* Pd1 S1 (P63/mmc), (11-20) face, 9.0 Å film: DFT-LDA average DOS within approximately ±0.2 eV of the Fermi level 0.550 states/eV per atom
* Al2 Ga1 Ti2 Zn1 (P2/m): HSE calculated band gap 0.00 eV
* Hf1 N4 Ti5 Zr2 (Pmm2), titanium-site niobium (site 4 of 4), 1 in 15: r²SCAN substitution energy E_sub 0.57 eV
* Ge1 N2 Sr1 (I-42d), (110) face, 6.0 Å film: GGA-PBEsol ionization potential 3.96 eV